Computed values

According to r2SCAN+rVV10, C14H16MnN2O6 (space group P2_1/c) has a vertical distance between the top and bottom atoms of a layer of 11.33 Å, a centre-to-centre layer separation in the crystal of 9.66 Å and a closest atomic contact between neighboring layers of 2.33 Å.
According to hybrid DFT (HSE06), the (110) surface of Cs2PoI6 (space group Fm-3m) (ending in half a plane of I over Cs2PoI2, from the bulk band edges) has an IP of 6.7 eV.
At the r2SCAN with HSE06 band edges level, Co substituting for Li in Li8Nb2O9 (space group P-1) (2i site at (0.29, 0.63, 0.05)) (remark: further charges may be stable) shows a ZPL (h⁺ capture at q = 0) of 3.56 eV, a lattice reorganization energy λ (h⁺ capture, initial q = 0) of 1.13 eV, an average vibrational quantum for hole capture by a center of charge 0 of 61 meV, a lower-bound Huang-Rhys factor for capture of a hole by the defect with charge 0 of 18.5, a classical barrier for nonradiative hole capture in charge state 0 of 1.29 eV and a peak photon energy emitted if hole capture by the 0 charge state is radiative of 2.42 eV.
According to r2SCAN with HSE06 band edges, F substituting for Se in FeSbSe (space group P2_1/c) has an E(1+/0) - E_VBM of 0.44 eV, a donor ionization energy (1+/0) of 0.73 eV, an acceptor ionization energy (0/1−) of 0.86 eV and an E_CBM - E(0/1−) of 0.31 eV.